Simulation summary

crystal	space group	functional	result
Sr7H12Br2	P-6	r²SCAN	elastic stiffness constant C11 71.8 GPa; elastic stiffness constant C12 20.3 GPa; elastic stiffness constant C13 21.7 GPa; elastic stiffness constant C33 81.3 GPa; elastic stiffness constant C44 30.8 GPa
tetragonal CuInGeSe4	I-4	r2SCAN+rVV10 and r2SCAN	elastic stiffness constant C16 -1.2 GPa